First-principles data

Crystal; Case; Functional; Remark; Result
(111) surface of cubic bixbyite In2O3, initially clean, following adsorption of 3.4 HCl nm⁻²; lateral cell area of 1.78 nm²; r²SCAN+rVV10; from a provisional projection; "mean Cl-In ICOHP for added Cl bonded to 2 In -2.97 eV; mean chlorine–indium bond order (ICOBI) for added chlorine bound to 2 In 0.41"
rearranged model of OH-containing a-InGaZnO4 with HCl adsorbed at an areal density of 0.9 nm⁻²; lateral cell area of 1.16 nm²; r²SCAN+rVV10; "a rebuilt layer, which a real surface needn't reach; from a provisional projection; one patch of a glass that a learned potential made"; "mean Cl-In ICOHP for added Cl bonded to 1 In -5.36 eV; mean chlorine–indium bond order (ICOBI) for added chlorine bound to 1 In 0.72"